| Crystal | Space group | System | Method | Remark | Result |
|---|---|---|---|---|---|
| CH2CO adsorbed on Ru(10-11) | - | - | rev-vdW-DF2 | this method missed its lab check | adsorbate binding energy (negative = attractive) -2.58 eV; formation energy (gas-phase references: CH4, H2O, H2) 1.29 eV |
| gaseous MoO2I2 | - | name: diiododioxomolybdenum | ωB97M-V//ωB97X-D3(BJ) | - | change in cation energy upon geometry optimization from the neutral structure -0.25 eV; E(anion//anion) − E(anion//neutral) -0.51 eV |
| amorphous HfO2 with 6.7×10¹⁴ OH/cm² | - | trimethylindium adsorbed, slab cell with a surface area of 1.19 nm² | transition-state theory on rev-vdW-DF2//r²SCAN+rVV10 | not checked against measurements; one patch of a glass that a learned potential made | activation energy for molecular desorption from the Arrhenius equation at 250 °C 0.85 eV; base-10 logarithm of the rate constant for desorption of the intact molecule in s⁻¹ at 150 °C 8.1; base-10 logarithm of the rate constant for desorption of the intact molecule in s⁻¹ at 250 °C 10.1; base-10 logarithm of the rate constant for desorption of the intact molecule in s⁻¹ at 350 °C 11.4; base-10 logarithm of the rate constant for desorption of the intact molecule in s⁻¹ at 450 °C 12.3 |
| methylated amorphous SiO2 with 2.8 Si-CH3/nm² and 1.4 OH/nm² (model of SiOCH) | - | reaction [C4H10O3P]* + Ru(tmm)(CO)3 → [C4H10O3P]Ru(tmm)(CO)2* + CO (Ru(tmm)(CO)3 = tricarbonyl(trimethylenemethane)ruthenium) at a full inhibitor layer of butylphosphonic acid (bound by BuPO3H2 + OH* → PC4H10O3* + H2O; 0.7 per nm²), slab cell with a surface area of 1.45 nm² | HSE06-D3(BJ)//r²SCAN+rVV10 | not checked against measurements; an unconfirmed saddle; one patch of a glass that a learned potential made; the slab may have a lower form | ΔE‡ relative to the separated reactants 1.30 eV; activation energy from the adsorbed state 1.96 eV |
| gaseous SeCl2⁺ | - | doublet, cation of: selenium dichloride | ωB97X-D3(BJ) | - | zero-point energy EZP 0.074 eV |
| gaseous BBr3(thf) | - | name: tribromo(tetrahydrofuran)boron | ωB97M-V//ωB97X-D3(BJ) | - | change in cation energy upon geometry optimization from the neutral structure -0.52 eV |
| dissociative attachment process e + TaOI → O + TaI⁻ in the gas phase | - | - | B2GP-PLYP-D3(BJ)//ωB97X-D3(BJ) | not checked against measurements; a ground state's spin is unsure | thermochemical threshold Eth(0 K) 6.76 eV |
| gas-phase reaction In(tfac)3 → In(tfac)2 + tfac | - | tfac: trifluoroacetylacetonato | a collision-limit estimate on ωB97M-V//PBE0-D3(BJ) | not checked against measurements | maximum possible log10 k∞ at 200 °C, k∞ in s⁻¹ -20.6; maximum possible log10 k∞ at 300 °C, k∞ in s⁻¹ -13.3; maximum possible log10 k∞ at 400 °C, k∞ in s⁻¹ -8.1 |
| acetylacetone (enol) adsorbed on bare Ir(111) | - | coverage 0.98 per nm², intact | r²SCAN+rVV10 | - | distortion energy of the surface on adsorption 0.41 eV; molecular deformation energy on adsorption 2.38 eV; interaction energy between the deformed adsorbate and the deformed surface -4.44 eV; E_ads,nl (nonlocal dispersion part of the adsorption energy) -0.81 eV |
| zinc blende AlN doped with 2.08% B on the cation sites | - | 0 GPa, Al47BN48 quasirandom supercell, single configuration | r2SCAN | the same calculation in HSE06 missed its lab check | computed band gap (counting any defect levels) 3.92 eV |
| gas-phase dissociative ionization e⁻ + BCl(OEt) → BCl⁺ + OEt + 2 e⁻ | - | - | B2GP-PLYP-D3(BJ)//ωB97X-D3(BJ) | not checked against measurements; a structure keeps a stray imaginary mode | thermochemical threshold Eth(0 K) 13.99 eV |
| the reaction AlH2(CH3)* → AlH(CH3)* + H* on Al-terminated RuAl(100) | - | - | harmonic transition-state theory on r²SCAN+rVV10//rev-vdW-DF2 | the same calculation in rev-vdW-DF2 missed its lab check on barriers; the saddle has no imaginary mode on a rigid slab | log10 of the rate constant of the forward reaction in s⁻¹ at 200 °C -0.8; log10 of the rate constant of the forward reaction in s⁻¹ at 300 °C 1.6; log10 of the rate constant of the forward reaction in s⁻¹ at 400 °C 3.4; log10 of the reverse rate coefficient in s⁻¹ per surface site at 300 °C, for unit coverages of the reacting species 10.1; log10 of the reaction probability per incident gas molecule at 300 °C 0.0 |
| amorphous InGaZnO4 (cooled at 3 K/ps) | - | Zn atom (bonded to 4 O at 1.92 to 2.06 Å), defect-free, quenched sample 5 | LAK on r²SCAN geometries | such values missed their lab check; a learned potential made the glass | electric quadrupole interaction constant C_Q(⁶⁷Zn) 25.2 MHz |
| polar orthorhombic (Pca21) HfO2 with Y on 6.25% of the cation sites and compensating vacancies on 1.56% of the O sites | - | (111) film at -2% biaxial strain, one quasi-random Hf30Y2O63 cell | r2SCAN | not checked against measurements | a 5.209 angstrom; cell parameter b 5.012 angstrom; cell parameter c 5.067 angstrom |
| Er-substituted polar orthorhombic HfO2 with Er on 6.25% of cation sites and 1.56% of the O sites vacant to compensate it | - | 0 GPa, Hf30Er2O63 quasirandom supercell, single configuration | PBEsol | not checked against measurements | Hill bulk modulus, BH 213 GPa; Hill average of the shear modulus, μH 104 GPa |
| Si | Fd-3m | γ-line for a rigid shift of 1/2[1-10] on the (111) plane, shuffle set, p = 2×10²⁰ cm⁻³ | PBEsol on r²SCAN geometries | not checked against measurements | γus (normal relaxation only) 1455 mJ/m² |
| amorphous In-Ga-O with In:Ga = 2:1 | - | O atom (bonded to 4 In; to 5 In without the defect; 2.92 Å from the defect) at interstitial H (charge -1; as a hydroxyl; nearest metals In at 2.4 Å, In at 2.6 Å, In at 2.7 Å, In at 2.8 Å and Ga at 3.1 Å) | HSE06 on r²SCAN geometries | such values missed their lab check; a learned potential made the glass; metals trap two of the electrons, and in HSE06 such forms are almost never as stable as charge +1 | ¹⁷O C_Q -2.70 MHz |
| pseudomorphic gold on a bare TiN (111) surface terminated by titanium | - | 3 monolayers | r²SCAN+rVV10 | the slab's magnetism may be an artefact | vacuum level relative to the Fermi level 5.17 eV; shortest distance between the first layer and substrate Ti atoms 2.76 angstrom; Bader partial charge per atom in the first layer -0.58 e; surface-layer spin moment per atom, magnitude, from Hirshfeld analysis 0.00 Bohr magnetons; Ed − EF of the surface layer -3.50 eV |
| amorphous Ga-Zn oxide (Ga:Zn = 1:2) | - | O atom (bonded to 1 Ga and 3 Zn; to 1 Ga and 2 Zn without the defect; 2.78 Å from the defect) at an O vacancy holding two H (charge 0; as two H on metals; the missing O was bonded to 2 Ga and 1 Zn; nearest metals Ga at 1.8 Å, Zn at 2.0 Å, Zn at 2.5 Å, Zn at 2.6 Å and Zn at 3.5 Å) | LAK on r²SCAN geometries | such values missed their lab check; a learned potential made the glass; includes a lasting rearrangement of the glass | ¹⁷O C_Q 2.59 MHz |
| the gas-phase dissociative electron attachment e⁻ + SiH2(SiMe3) → SiH(SiMe3)⁻ + H | - | - | CCSD(T)//ωB97X-D3(BJ) | not checked against measurements | thermochemical threshold Eth(0 K) 1.61 eV |
| aqueous-phase F⁻ attack that cleaves the Si–N bond of the SiN_x model cluster Si(OH)3-N(SiH3)2 | - | plus 3 explicit H2O, etchant conc. 1 M, proceeding associatively | PBE0-D3(BJ)/SMD//B3LYP-D4 | this method missed its lab check; ωB97M-V's Si-N barriers are far below those from measured etch rates | largest free energy barrier at 25 °C measured from the reactants or any preceding minimum 80.5 kJ mol⁻¹; log10 of the per-bond transition state theory rate in s⁻¹ at 25 °C in 1 M etchant -1.3 |
| W substituting for one Cu atom at a depth of 1.2 Å in Cu(110) | - | - | rev-vdW-DF2 | - | W height above the topmost atoms of the clean surface -1.11 angstrom; W displacement from the ideal lattice site 0.05 angstrom; minimum W–Cu interatomic distance 2.54 angstrom; atoms-in-molecules (AIM) charge of tungsten 0.51 e; largest host-lattice atomic displacement u_max 0.12 angstrom |
| 2L α-In2Se3 (AbBcA/BaCcB, tetrahedral sides outward) | - | strain: +2% biaxial, stacking order: bottom → top, anions: uppercase | rev-vdW-DF2 with spin-orbit coupling | not checked against measurements | vacuum-aligned VBM (upper-side vacuum as zero, at 0.42 of the Γ-to-K path) -5.213 eV; wavefunction weight on layer 1 from the bottom at the valence band edge Ev 51 %; wavefunction weight on layer 2 from the bottom at the valence band edge Ev 49 %; Γ-valley conduction band edge Ec relative to the vacuum level on the upper side -4.948 eV; contribution of layer 1 from the bottom to the conduction band minimum 49 %; contribution of layer 2 from the bottom to the conduction band minimum 51 % |
| reaction 2 MoOF4(g) + 3 H2(g) → Mo(s) + MoO2F2(g) + 6 HF(g) | - | - | ωB97M(2) with measured sublimation enthalpies | the same calculation in ωB97M-V missed its lab check | ΔHr at 298 K 0.64 eV |